InAl3P4 in P-43m, Re on In's site, an ordered alloy; r²SCAN; distance from the Re atom to its nearest neighbour, P (charge +2): 2.34 Å; displacement of the Re atom from the lattice site (charge +2): 0.01 Å; distance from the Re atom to its nearest neighbour, P (charge +1): 2.33 Å; displacement of the Re atom from the lattice site (charge +1): 0.01 Å; distance from the Re atom to its nearest neighbour, P (charge 0): 2.33 Å; displacement of the Re atom from the lattice site (charge 0): 0.01 Å
zinc-blende GaP in F-43m, Re on Ga's site; r²SCAN; distance from the Re atom to its nearest neighbour, P (charge -2): 2.26 Å; displacement of the Re atom from the lattice site (charge -2): 0.22 Å